crystal; symmetry; case; functional; result
B4Mn; Pnnm; double counting: fixed, kelvin: 600; PBEsol+DMFT at 600 K with a fixed double counting; "magnetic-ion contribution to the states at the poorer edge of the DMFT gap (0 if there is no gap or a wide band sets it) 0.0 %; DMFT average long-lived local moment per Mn atom 0.5 μ_B"
4H-MnO3Sr; P6_3/mmc; double counting: following, kelvin: 600; PBEsol+DMFT at 600 K; magnetic-ion contribution to the states at the poorer edge of the DMFT gap (0 if there is no gap or a wide band sets it) 63 %